Simulation summary

## Si(100)-2×1 fully terminated by H–Si–Si–H dimers, reaction Si-H* + Al(OiPr)3 → Si-Al(OiPr)2* + iPrOH (ligand exchange on a hydrogen-ended surface), 1.18 nm² cell
HSE06-D3(BJ)//r2SCAN+rVV10 results
remark: its k-points omit Γ, so the gap may be too wide
theoretical thin-slab band gap including surface states before the reaction: 2.12 eV
vacuum-referenced highest occupied level of the unreacted slab: -5.50 eV
slab LUMO energy relative to vacuum before the reaction step: -3.38 eV
theoretical HOMO–LUMO gap of the thin slab after reaction (including surface states, any gaseous by-product removed): 2.13 eV
ε_HOMO of the product slab relative to the vacuum level after removal of any volatile product: -5.32 eV
slab LUMO energy relative to vacuum after the reaction step (any gaseous product removed): -3.19 eV

## AlN(0001) with H2O adsorbed on a quarter of the first-layer Al atoms and OH on all the others, surface O atom (bonded to H and Al, and to Mo of the adsorbate; donating an H bond to O; 0.1 Å above the adsorbate-free surface's top heavy atom) beside intact adsorbed MoO2Cl2, coverage 1.00 per nm²
r2SCAN ΔSCF on r2SCAN+rVV10 geometries results
remark: its lab check passed, but had no case like this; the slab has an unscreened polarization field; the surface is metastable, as it has a lower form; the slab's own field lowers the top's lines by roughly 0.55 eV against the substrate's
binding energy E_b of the oxygen 1s level with respect to the vacuum level of the surface without adsorbates (calibrated to one measured line): 536.43 eV

## interstitial H near the interface of amorphous ZrO2 on amorphous Al2O3, 4.7 Å into the amorphous Al2O3 from interface 2, bonded to 1 O at charge +1, bonded to 2 Al at charge -1
DFT-HSE06 results
remark: one site in one model
net spin polarization N↑ − N↓ in charge state -1: 0.00 μ_B
distance from the H atom to its nearest bonded neighbor, Al, in the -1 charge state: 1.763 angstrom
intrinsic atomic orbital (IAO) partial charge of H in charge state -1: -0.28 e

## tungsten monocarbide (P-6m2, no. 187), vacancy-assisted Fe migration, on C's site, paired with a vacancy of C
DFT-r2SCAN results
remark: not checked against measurements
impurity–vacancy binding energy (positive if attractive): 1.44 eV

## NbP (I41md), free-standing 1.71 nm diameter [100] nanowire, 48 atoms per repeat, as Nb24P24
PBEsol on rescaled r2SCAN geometries results
remark: another spin state competes
g(E_F), electronic density of states per atom at the Fermi level: 0.628 states/(eV atom)

## niobium trialuminide (I4/mmm, no. 139), vacancy-assisted Fe migration, on Al's site, paired with a vacancy of Al
DFT-r2SCAN results
remark: not checked against measurements; activation energies built on it missed their lab check
barrier to migration parallel to the (001) plane: 1.29 eV
upper bound on the barrier to 3D long-range migration, E_m: 1.38 eV
highest transition-state energy among the impurity hops, referenced to the ground-state impurity–vacancy complex: 1.29 eV

## TaF5* → TaF4* + F* on Cl-precovered, Si-terminated TaSi2(10-12) (7.9 Cl/nm²), 1.53 nm² cell
harmonic transition-state theory on RPBE//rev-vdW-DF2 results
remark: the surface itself rearranges; the layer rearranges into a lower form than its reference; counts from the reactant's rearranged layer; the top may be too high, as its layer is in a higher form than the reactant's; may include a further rebuilding of the surface; may be too fast, as any rise to the separated fragments isn't counted; the reactant is unbound in this method, so this means little
log10(k_1/s⁻¹), forward step, T = 200 °C: -16.0
log10(k_1/s⁻¹), forward step, T = 300 °C: -11.2
log10(k_1/s⁻¹), forward step, T = 400 °C: -7.8

## N at the Σ5 symmetric tilt grain boundary on the (310) plane with [001] tilt axis in fcc Au, one solute atom per 0.54 nm²
DFT-r2SCAN results
remark: this method missed its lab check
energy change on moving the solute from an interstitial site in bulk Au to the most stable segregation site: -0.71 eV

## the reaction Hf(NH2)F3* → Hf(HF)(NH)F2* on Hf/N-terminated HfN(100)
optB88-vdW//rev-vdW-DF2 results
remark: this method puts whole depositions too far uphill
energy of reaction with all species adsorbed separately: 2.72 eV

## grain-boundary diffusion of S in the fcc Rh Σ5 (001) twist boundary
RPBE results
remark: the same calculation in r2SCAN missed its lab check
solute segregation energy from the preferred site in bulk rhodium (negative for binding): -1.21 eV

## indium(III) phosphide, interstitial H atom, charge 0, spin 1/2, about C3v symmetry, nucleus: P with 4 In at 2.55 to 2.56 Å, 6.49 Å from the atom with the most spin, mean of 3 alike
PBEsol on HSE06 geometries results
remark: this charge is never the stable one; the isotropic part lacks core polarization; in a test radical the isotropic part was over 25% off the all-electron value
³¹P Fermi contact hyperfine constant: 53.9 MHz
anisotropic part of the ³¹P hyperfine tensor, (A∥ − a_iso)/2: 5.41 MHz

## m-Hf0.5Zr0.5O2 (011) slab in vacuum (P21/c, 8 cation layers), Hf and Zr in alternate planes, with 1 × (3 O replaced by 2 N) on each face per 38 Å² cell
r2SCAN+rVV10 results
remark: not checked against measurements
eff. coordination no., cation layer 1 from the higher-vacuum-level side: 4.6
eff. coordination no., cation layer 2 from the higher-vacuum-level side: 6.1
eff. coordination no., cation layer 3 from the higher-vacuum-level side: 6.8
eff. coordination no., cation layer 4 from the higher-vacuum-level side: 6.7
eff. coordination no., cation layer 5 from the higher-vacuum-level side: 6.7
eff. coordination no., cation layer 6 from the higher-vacuum-level side: 6.8